First-principles data

initially bare anatase TiO2(101), after adsorbing 1.7 HCl per nm², removal of one surface atom as H2O(g), 1.16 nm² cell by rev-vdW-DF2//r2SCAN+rVV10 (remark: not checked against measurements; an upper bound) => lowest-energy removal cost among the sites examined, any ligands taken off the surface 1.81 eV
rearranged form of amorphous InGaZnO4 with OH, after replacing 6.9 OH per nm² by Br, removal of one surface atom as GaBr3(g), 1.16 nm² cell by r2SCAN+rVV10 (remark: not checked against measurements; a rebuilt layer, which a real surface needn't reach; an upper bound; one patch of a glass that a learned potential made) => lowest-energy removal cost among the sites examined, any ligands taken off the surface 3.86 eV